{"compound": "BiInTe", "space_group": "P3̄m1, trigonal", "method": "vdW-DF-cx", "net magnetization [μ_B/atom]": 0.0}
{"compound": "Co₁₇FeNd₂Si₈", "space_group": "Fmmm, orthorhombic", "method": "r²SCAN", "remark": "4f moments left out", "maximum local moment m_max [μ_B]": 2.64, "magnetic polarization J [T]": 0.77, "absolute spin polarisation at the Fermi level [%]": 53, "energy of the lowest non-ferromagnetic order relative to the ferromagnetic state [meV per magnetic atom]": 8}
{"compound": "Al₅BaZn₂", "space_group": "Immm, orthorhombic", "method": "r²SCAN", "net magnetization [μ_B/atom]": 0.0}
{"compound": "ordered PbZr₀.₁₂₅Ti₀.₈₇₅O₃", "space_group": "Pm3̄m, cubic", "method": "HSE", "net magnetization [μ_B/atom]": 0.0}
{"compound": "Tb3SnTe2", "space_group": "C2/c", "method": "r2SCAN+rVV10", "crystal density [g/cm^3]": 8.00, "E_compound − E_competing phases [meV/atom]": -16, "density of states at the Fermi level [per eV per atom]": 0.31}
{"compound": "Nb₂O₆Ra", "space_group": "P2₁/c, monoclinic", "method": "r²SCAN", "cell volume per atom [Å³/atom]": 14}
{"compound": "In₂O₆PbZn", "space_group": "R3, rhombohedral", "method": "r²SCAN", "ΔEf [eV/atom]": -1.5}
{"compound": "Chevrel-phase Mo₆S₈Yb", "method": "r²SCAN", "ΔEf [eV/atom]": -1.0}
{"compound": "T2-Al₂C₂Mg", "space_group": "P3̄m1, trigonal", "method": "r²SCAN", "crystal density [g/cm^3]": 2.98, "E_compound − E_competing phases [meV/atom]": -35, "atomisation energy per atom [eV/atom]": 5.01}
{"compound": "AlCu₂Sm", "space_group": "P6₃/mmc, hexagonal", "method": "r²SCAN", "formation energy of the most stable exchange antisite pair [eV]": 0.65}
{"compound": "Ag₂O₇W₂", "space_group": "P1̄, triclinic", "method": "r2SCAN+rVV10", "depth of the hole polaron level [eV]": 0.47, "EST (hole) [eV]": 0.18, "energy level above the VBM of a hole self-trapped on O [eV]": 0.00}
{"compound": "BiS₃Sc", "space_group": "Pnma, orthorhombic", "system": "start: r²SCAN", "method": "G₀W₀@r2SCAN", "smallest direct quasiparticle gap from G0W0 on top of r2SCAN [eV]": 2.45, "G₀W₀/r²SCAN gap difference Eg(direct) − Eg(fundamental) [eV]": 0.07}
{"compound": "K5ScO4", "space_group": "Pmmn", "method": "r2SCAN+rVV10", "elongation ratio of the Wulff shape": 1, "equilibrium crystal shape (ECS) flatness": 1.34, "area fraction of the dominant facet family in the Wulff shape [%]": 38, "area-averaged γ of the equilibrium crystal shape (ECS) [J m⁻²]": 0.49, "5 nm particle formation energy [eV/atom]": -1.881, "equilibrium crystal shape (ECS) sphericity Ψ": 0.899}
{"compound": "InO₆Sc₃", "space_group": "Ia3̄, cubic", "method": "r²SCAN", "net magnetization [μ_B/atom]": 0.0}
{"compound": "Cu₃Se₂Tl", "space_group": "C2/m, monoclinic", "method": "r2SCANh", "calculated Eg [eV]": 0.8}
{"compound": "Mg₅Pd₆Y", "space_group": "P2/m, monoclinic", "method": "r²SCAN", "cell volume per atom [Å³/atom]": 17}
{"compound": "Ir₂O₁₂Y₅", "space_group": "C2/m, monoclinic", "method": "r2SCAN+rVV10", "maximum local moment m_max [μ_B]": 0.61, "magnetic polarization J [T]": 0.00, "energy of the lowest non-ferromagnetic order relative to the ferromagnetic state [meV per magnetic atom]": -3}
{"compound": "matsubaraite (O₂₂Si₄Sr₄Ti₅)", "space_group": "C2/m, monoclinic", "system": "(1 1 1)-oriented surface", "method": "r²SCAN", "surface formation energy [J m⁻²]": 1.2}
{"compound": "BiS₁₆Te₇", "space_group": "R3̄m, rhombohedral", "method": "HSE06+D3", "calculated Eg [eV]": 0.0}
{"compound": "F₇IXe", "space_group": "I4/m, tetragonal", "method": "r2SCAN+rVV10", "cell volume per atom [Å³/atom]": 16}
{"compound": "O₆Sr₄Zr", "space_group": "R3̄c, rhombohedral", "method": "an estimate of Ce³⁺'s light (r2SCAN+U ΔSCF and a learned potential's force constants)", "estimated Ce³⁺ Stokes shift [eV]": 0.32, "estimated spectral width of each of the two luminescence bands of trivalent cerium at room temperature [meV]": 229}
{"compound": "Cu₂ScSi₂", "space_group": "I4/mmm, tetragonal", "method": "r²SCAN", "calculated Eg [eV]": 0.0}
{"compound": "Ge₄O₉Sr", "space_group": "P321, trigonal", "system": "F interstitial defect (Fᵢ)", "method": "r²SCAN", "remark": "with the framework broken", "Eb of one added F atom [eV]": 0.42}
{"compound": "GePtY", "space_group": "Pnma, orthorhombic", "system": "face: (1 0 1)", "method": "r²SCAN", "area-averaged γ of the equilibrium crystal shape (ECS) [J m⁻²]": 1.31, "area fraction of the dominant facet family in the Wulff shape [%]": 39.4, "equilibrium crystal shape (ECS) flatness": 1.19, "elongation ratio of the Wulff shape": 1.06, "equilibrium crystal shape (ECS) sphericity Ψ": 0.93, "5 nm particle formation energy [eV/atom]": -1.026}